Computed values

r2SCAN gives an O atom (neighbours Ga at 2.05 Å (which has 6 O), Zn at 2.05 Å (5 O), Ga at 2.09 Å (4 O), In at 2.15 Å (5 O); 2.85 Å from the defect) at an O vacancy (charge 0; the missing O was bonded to 2 Ga and 1 Zn; nearest metals Ga at 1.6 Å, Zn at 1.6 Å, Ga at 1.7 Å, Zn at 3.1 Å and In at 3.3 Å) in InGaZnO4 in the amorphous phase (remark: such values missed their lab check; a learned potential made the glass) a ¹⁷O QCC (C_Q) of 2.74 MHz and a quadrupolar asymmetry parameter ηQ of 0.36.
HSE06 on r²SCAN geometries gives an O atom (bonded to 2 In and 2 Zn; 2.44 Å from the defect) at interstitial H (charge -1; as a hydroxyl; nearest metals In at 2.5 Å, Zn at 2.6 Å, Ga at 2.6 Å, In at 2.6 Å and In at 3.0 Å) in amorphous 2:1:1 indium-gallium-zinc oxide (remark: such values missed their lab check; a learned potential made the glass; it may ionize in a larger cell; metals trap two of the electrons, and in HSE06 such forms are almost never as stable as charge +1; includes a lasting rearrangement of the glass; the sign means little, as η is near 1) a ¹⁷O QCC (C_Q) of -1.62 MHz.
HSE06 on r²SCAN geometries predicts that an O atom (bonded to 2 Ga and 1 Zn at 1.84 to 2.00 Å) in amorphous 1:3:2 indium-gallium-zinc oxide (quenched structure 7, no defects) (remark: such values missed their lab check; a learned potential made the glass) has a ¹⁷O QCC (C_Q) of 4.22 MHz.
r²SCAN with semicore states predicts that an O atom (bonded to 2 In, 1 Ga and 1 Zn at 1.99 to 2.15 Å) in amorphous 4:2:3 indium-gallium-zinc oxide (quenched structure 4, no defects) (remark: such values missed their lab check; a learned potential made the glass) has a ¹⁷O QCC (C_Q) of -1.67 MHz.
r2SCAN predicts that an O atom (bonded to 3 In and 1 Ga; 3.29 Å from the defect) at an O vacancy holding two H (charge 0; as two H on metals; the missing O was bonded to 2 In, 1 Ga and 1 Zn; nearest metals In at 2.1 Å, In at 2.1 Å, Ga at 2.3 Å, Zn at 2.8 Å and Ga at 3.3 Å) in amorphous 3:1:2 indium-gallium-zinc oxide (remark: such values missed their lab check; a learned potential made the glass; includes a lasting rearrangement of the glass) has a ¹⁷O QCC (C_Q) of -3.77 MHz and a quadrupolar asymmetry parameter ηQ of 0.89.
LAK on r²SCAN geometries predicts that an O atom (bonded to 2 In and 1 Zn; 3.10 Å from the defect) at an O vacancy holding one H (charge -1; as H on metal; the missing O was bonded to 1 Ga and 2 Zn; nearest metals Zn at 1.6 Å, Zn at 1.9 Å, Ga at 2.0 Å, Zn at 2.9 Å and Ga at 3.3 Å) in amorphous In-Ga-Zn oxide (In:Ga:Zn = 1:1:2) (remark: such values missed their lab check; a learned potential made the glass; it may ionize in a larger cell; metals trap two of the electrons, and in HSE06 such forms are almost never as stable as charge +1) has a ¹⁷O QCC (C_Q) of 2.85 MHz.
HSE06 on r²SCAN geometries predicts that an O atom (bonded to 3 In and 1 Zn; 3.58 Å from the defect) at an O vacancy holding one H (charge -1; as H on metal; the missing O was bonded to 2 In and 2 Zn; nearest metals Ga at 1.6 Å, In at 1.6 Å, Zn at 2.1 Å, Ga at 3.2 Å and Zn at 3.4 Å) in amorphous In-Ga-Zn oxide (In:Ga:Zn = 3:1:1) (remark: such values missed their lab check; a learned potential made the glass; it may ionize in a larger cell; metals trap two of the electrons, and in HSE06 such forms are almost never as stable as charge +1) has a ¹⁷O QCC (C_Q) of 2.18 MHz.
HSE06 on r²SCAN geometries gives an O atom (bonded to 2 In and 2 Ga; 3.53 Å from the defect) at interstitial H (charge +1; as a hydroxyl; nearest metals Ga at 2.3 Å, In at 2.5 Å, Ga at 2.7 Å, Ga at 2.8 Å and In at 3.1 Å) in amorphous In-Ga mixed oxide with a molar In-to-Ga ratio of 1:2 (remark: such values missed their lab check; a learned potential made the glass) a ¹⁷O QCC (C_Q) of -2.88 MHz.